Within TASK, interstitial hydrogen close to the interface between pseudomorphic Al0.5Ga0.5N and GaN(0001) (2.7 Å from interface 1 on the GaN side, Ga-polar GaN(0001)/Al0.5Ga0.5N, bound to 1 N in the +1 charge state and 3 Ga in the -1 state) (remark: one site in one model; a metastable level in HSE06; the same calculation in HSE06 missed its lab check) is found to have a (0/-1) charge transition level above the VBM of GaN of 1.48 eV.

an N dangling bond (backed by three Ga) with S in place of the N near the interface of SiO2 on the polar faces of GaN (1.1 Å into the GaN from interface 2, the N face, (000-1), of GaN against SiO2) was studied in HISS (remark: one site in one model; a metastable level in HSE06; the defect moves or rebonds away from this site; the same calculation in HSE06 missed its lab check), where its (+2/+1) charge transition level above the VBM of GaN equals 1.82 eV.

interstitial H in the near-interface region of the Si3N4/GaN(1-100) system (amorphous Si3N4 layer, 0.8 Å away from interface 2, bonded to 1 nitrogen when the charge is +1, and to 1 gallium and 1 silicon when it is -1) was studied in TASK (remark: one site in one model; one charge is only metastable; the same calculation in HSE06 missed its lab check), where its (+1/0) charge transition level above the VBM of GaN equals 4.85 eV and its (0/-1) charge transition level above the VBM of GaN equals 1.04 eV.

Within HSE06, O on N's site with added H near the interface of Al2O3 on GaN(0001) (d = 6.2 Å into GaN, interface 2: N-polar GaN(000-1)/Al2O3) (remark: one site in one model; the passivant doesn't stay bonded at the defect; this method missed its lab check) is found to have a (+2/0) charge transition level above the VBM of GaN of 2.26 eV.

interstitial H near the interface of Al2SiO5 on GaN(0001) (1.8 Å into the amorphous Al2SiO5 from interface 1, the Ga face, (0001), of GaN against Al2SiO5, bonded to 1 O at charge +1, bonded to 1 Si at charge -1) was studied in HISS (remark: one site in one model; one charge is only metastable; the H stays a proton, with its electrons on the stack's own atoms; its depth differs with its charge; the same calculation in HSE06 missed its lab check), where its (+1/0) charge transition level above the VBM of GaN equals 5.10 eV.

Within HISS, interstitial H near the interface of HfO2 on GaN(0001) (4.6 Å into the amorphous HfO2 from interface 2, the N face, (000-1), of GaN against HfO2, bonded to 1 O at charge +1, bonded to 3 Hf at charge -1) (remark: one site in one model; a metastable level in HSE06; the H stays a proton, with its electrons on the stack's own atoms; the same calculation in HSE06 missed its lab check) is found to have a (0/-1) charge transition level above the VBM of GaN of 1.87 eV.

V_Al near the Al0.25Ga0.75N/GaN(0001) interface, with the Al0.25Ga0.75N pseudomorphic (Al0.25Ga0.75N side, 4.2 Å from interface 1, adjacent GaN (0001) with Ga polarity, 4 N bonded site) was studied in HSE06 (remark: one site in one model; a metastable level; a broken-symmetry spin state; this method missed its lab check), where its (+1/0) charge transition level above the VBM of GaN equals 0.74 eV, its distance below the GaN CBM of the Fermi level at which charge states +1 and 0 have equal formation energy equals 2.47 eV, its (+1/0) charge transition level above the VBM of Al0.25Ga0.75N equals 0.91 eV and its distance below the Al0.25Ga0.75N CBM of the Fermi level at which charge states +1 and 0 have equal formation energy equals 2.80 eV.